Simulation summary

Compound, Space group, System, Functional, First-inflection energy of the oxygen K absorption edge with a full 1s core hole [eV], O K-edge first-peak energy with a full core hole [eV], X-ray absorption cross section at the first maximum of the oxygen K edge in the full-core-hole approximation [Mb], Energy of the strongest O K-edge peak (full core hole) [eV]
CuSr2O2Cl2, I4/mmm, "element: O, hole: whole", "r2SCAN, with a whole hole", 528.6, 529.2, 0.304, 533.9